r²SCAN+rVV10 predicts that clean In₀.₅Ga₀.₅As(110) with adsorbed SiH₂I₂ (molecularly adsorbed at 0.69 per nm²) (remark: the alloy is an ordered stand-in; at best metastable, as a reacted form is lower in r2SCAN+rVV10) has a length of the shortest adsorbate-to-surface I-In bond of 3.26 Å, a largest I-Si bond length change upon adsorption of 0.037 Å and a largest Si-H bond length change upon adsorption of -0.002 Å.